oxygen interstitial near the heterointerface of an amorphous Al₂O₃ film on amorphous In₃GaZn₂O₈, interface 2, 3.4 Å into a-In₃GaZn₂O₈, bonds to 1 In + 1 O + 1 Zn (q = 0) and to 1 In + 2 Zn (q = -2)
functional: HSE
remark: one site in one model; a metastable level; the glass itself may hold the carrier; the defect moves or rebonds away from this site; not converged with the cell's size; its depth differs with its charge; this method missed its lab check; includes rebonding
charge transition level above the a-In₃GaZn₂O₈ VBM for -1 → -2, at the fixed geometry of the initial charge state: 3.19 eV
reorganisation energy released in charge state -2 after vertical charge transition from -1: 2.40 eV
configuration coordinate displacement ΔQ for the -1/-2 transition: 9.9 amu^½ Å

the reaction C2H6* → C2H5* + H* on Ir(100)
functional: rev-vdW-DF2
remark: this method missed its lab check
ETS − EIS, with the adsorbed reactant as initial state: 0.30 eV
apparent activation energy relative to the gas-phase reactant: 0.00 eV

S-substituted reconstructed clean monoclinic HfO₂(001), with 11.4 S per nm² on O sites, recoil ejection of HfS from the surface, E_kick = 19.54 eV away from the surface along its normal, on HfS as a whole incl. bridging ligands, single run, 2 Hf-O, 4 Hf-S and 2 S-Hf anchoring bonds, Hf 1.36 Å below the topmost atom, 1.06 nm² cell, 0 K
functional: r2SCAN molecular dynamics
normal translational energy of HfS at t = 13.79 fs: 17.61 eV
normal translational energy of HfS at t = 25.1 fs: 15.38 eV
normal translational energy of HfS at t = 39.41 fs: 13.38 eV
normal translational energy of HfS at t = 54.77 fs: 11.84 eV
normal translational energy of HfS at t = 70.55 fs: 10.40 eV
normal translational energy of HfS at t = 86.11 fs: 8.97 eV

polar orthorhombic (Pca21) HfO₂ with La on 6.25% of the cation sites and compensating vacancies on 1.56% of the O sites, (001)-oriented film at +2% epitaxial strain, biaxial, one Hf₃₀La₂O₆₃ special quasirandom structure, uniform switching through the Pbcm phase, oxygen ions passing through the cation planes
functional: GGA-PBEsol
remark: the same calculation in r2SCAN+rVV10 missed its lab check; real films switch at far lower fields
Ec,int from the path's maximum slope, forward direction: 16.9 MV/cm
intrinsic coercive field from max. dE/dP along the path, backward switching: 16.9 MV/cm

non-crystalline In–Ga–Zn oxide with [In]:[Ga]:[Zn] = 1:4:1, Ga atom (bonded to 6 O; 3.34 Å from the defect) at interstitial H (charge -1; as H on metal; nearest metals Ga at 1.6 Å, Ga at 2.1 Å, In at 3.1 Å, Ga at 3.3 Å and Ga at 3.4 Å)
functional: r²SCAN
remark: not checked against measurements; a learned potential made the glass; usually not the lowest form at this charge; includes a lasting rearrangement of the glass; without the cell's charged background, about 0.2 eV higher per unit of positive charge; with the core hole its sign may differ
initial-state chemical shift of the Ga 1s binding energy from its mean in the defect-free film: -0.53 eV
change in the atom's initial-state Ga 1s binding energy on introducing the defect: 0.01 eV

AlI₃* → AlI₂* + I* step on an Al₃Sc(111) slab with Al/Sc termination and 2.5 Me-amd per nm² already adsorbed, 2.03 nm² cell, Me-amd: N,N'-dimethylacetamidinate
functional: harmonic transition-state theory on r2SCAN+rVV10//rev-vdW-DF2
remark: the same calculation in rev-vdW-DF2 missed its lab check on clean surfaces' barriers; an adsorbed state may be short-lived; it may split as it lands; may be too fast, as any rise to the separated fragments isn't counted
log10 of the forward rate coefficient in s⁻¹ at 200 °C: 11.4
log10 of the forward rate coefficient in s⁻¹ at 300 °C: 11.6
log10 of the forward rate coefficient in s⁻¹ at 400 °C: 11.8

clean (10-10) surface of AlN, reaction N2H4(g) → NH2* + NH2* (dissociative adsorption; NH2 goes to the Al atom and NH2 to the N atom) at two top atoms that face each other across a trough (bare Al and bare N), in-plane supercell area of 1.23 nm²
functional: r2SCAN+rVV10
ΔZPE‡ relative to the adsorbed pre-reaction complex: -0.16 eV
ΔZPE (separated reactants → transition state): -0.08 eV
zero-point vibrational energy (ZPVE) correction to the adsorption energy prior to reaction: 0.07 eV
ZPVE correction to the reaction energy from separated reactants to the product: 0.03 eV

HfZrO4 (Pc), F on O's site next to La on Hf's site, polar orthorhombic phase, Hf and Zr in alternate (001) planes, charge -1, spin 1/2, on the O site with 1 Hf and 2 Zr at a mean 2.11 Å, about C1 symmetry, nucleus: Zr with 7 O at 2.07 to 2.21 Å, 3.31 Å from the atom with the most spin
functional: HSE
local spin population from Voronoi analysis: 0.091 electrons
site-projected net spin of s character (PAW sphere): 0.005 electrons
Nd↑ − Nd↓ in the atom's PAW sphere: 0.063 electrons
Nf↑ − Nf↓ in the atom's PAW sphere: 0.001 electrons